Cd2Hg2SeTe3 (P-4m2), Al_{Hg}, 25% Al substitution by DFT-HSE06 → calculated width of the largest electronic gap close to E_F 0.635 eV, calculated energy separation between the highest filled and lowest empty states 0.000 eV
Rb2Sn2O3 (R-3m), neutral O vacancy, 28-atom cell by PBE0@PBE → calculated width of the largest electronic gap close to E_F 1.630 eV, calculated energy separation between the highest filled and lowest empty states 1.630 eV
Sr2H3NO6 (P-62m), Ba_{Sr}, 1 in every 4 substituted by DFT-HSE06 → calculated width of the largest electronic gap close to E_F 4.620 eV, calculated energy separation between the highest filled and lowest empty states 4.620 eV
BaMgTe2O7 (Ama2), As_{O} (site 1 of 5), 1 in every 28 substituted by GW (G0W0@r2SCAN) → calculated width of the largest electronic gap close to E_F 2.058 eV, calculated energy separation between the highest filled and lowest empty states 2.058 eV
KNaTa2O6 (Amm2), neutral Na_{K}, supercell of 40 atoms by DFT-HSE06 → calculated width of the largest electronic gap close to E_F 3.766 eV, calculated energy separation between the highest filled and lowest empty states 3.766 eV
K4CdCl6 (R-3c), Hg_{Cd}, 1 in every 4 substituted by DSH → calculated width of the largest electronic gap close to E_F 6.760 eV, calculated energy separation between the highest filled and lowest empty states 6.760 eV
CsP2H3O6 (P-1), Si_{P} (site 2 of 2), 1 in every 4 substituted by HISS → calculated width of the largest electronic gap close to E_F 4.171 eV, calculated energy separation between the highest filled and lowest empty states 3.053 eV, total spin moment m_s of the cell 1 μ_B, largest single-site spin moment (m_max) 0.104 μ_B
chalcopyrite AgInTe2 by M06-SX → calculated width of the largest electronic gap close to E_F 1.119 eV, calculated energy separation between the highest filled and lowest empty states 1.119 eV; vs expt.: band gap 0.99 eV (300 K, indirect, absorption)
wadsleyite-type Zn2SiO4, In_{Si}, 1 in every 4 substituted by DFT-HSE06 (remark: doubtful: a hybrid seldom loses a moment, so this one has probably kept a false state from its start) → calculated width of the largest electronic gap close to E_F 2.917 eV, calculated energy separation between the highest filled and lowest empty states 0.000 eV, total spin moment m_s of the cell 0.000 μ_B, largest single-site spin moment (m_max) 0.201 μ_B; vs expt.: undoped Zn2SiO4 (willemite, R-3): band gap 5.4 eV
Sr2HgP2 (Cmc21), Na_{Sr} (5-fold site), 25% Na substitution by BEEF-vdW → calculated width of the largest electronic gap close to E_F 0.617 eV, calculated energy separation between the highest filled and lowest empty states 0.000 eV
Sn4S6SeTe (R3m) by PBE0 → calculated width of the largest electronic gap close to E_F 1.643 eV, calculated energy separation between the highest filled and lowest empty states 1.643 eV
Si3C (R3), B_{C} (site 3 of 3), 1 in every 12 substituted by MS2 (remark: doubtful: the moment doesn't fit the electron count, so bands are partly filled on this k-mesh) → calculated width of the largest electronic gap close to E_F 0.776 eV, calculated energy separation between the highest filled and lowest empty states 0.000 eV